First-principles data

NaBC (P6<sub>3</sub>/mmc), point defect Sr<sub>Na</sub>, doped with 12.5% strontium
functional: mTASK
max. atomic spin moment m<sub>s</sub>: 0.134 μ_B

fergusonite yttrium tantalate (C2/c), point defect As<sub>O</sub> (3-fold site), 1 out of 16
functional: OFR2
remark: doubtful: differences from other cells or methods may come from unequal k-meshes, smearings or other settings
max. atomic spin moment m<sub>s</sub>: 0.238 μ_B

TaMnFeSn (F-43m), (110) slab, 6.4 Å thick film
functional: r2SCAN meta-GGA
max. atomic spin moment m<sub>s</sub>: 3.843 μ_B

Ba3Ti2MnO9 (P-3m1)
functional: DD-r²SCANH
max. atomic spin moment m<sub>s</sub>: 2.866 μ_B

MnZnTi2O6 (R3, no. 146)
functional: DFT (PBEsol)
max. atomic spin moment m<sub>s</sub>: 4.019 μ_B

Mg<sub>3</sub>Ni<sub>5</sub>O<sub>8</sub> (R-3m)
functional: vdW-DF2
remark: not the ground state
max. atomic spin moment m<sub>s</sub>: 1.552 μ_B

CaMnRhP<sub>2</sub> (I-4m2), (100) slab, 3.9 Å thick film
functional: HSE06 hybrid DFT
max. atomic spin moment m<sub>s</sub>: 3.915 μ_B

GdO2 (C2/m)
functional: HISS
max. atomic spin moment m<sub>s</sub>: 6.924 μ_B

IrNiO<sub>4</sub> (P2/c), (001) slab, 5.0 Å thick film
functional: HSE06 hybrid DFT
max. atomic spin moment m<sub>s</sub>: 1.598 μ_B

Hf<sub>2</sub>VSe<sub>3</sub>Te<sub>3</sub> (Cm), ultrathin sheet, 1 monolayer
functional: HSE06+D3(BJ)
max. atomic spin moment m<sub>s</sub>: 1.843 μ_B

Sr2CuP2O8 (C2/m)
functional: PBEsol+U
remark: not the ground state
max. atomic spin moment m<sub>s</sub>: 0.692 μ_B

Li2MgCoF6 (R3)
functional: rVV10+U
max. atomic spin moment m<sub>s</sub>: 2.838 μ_B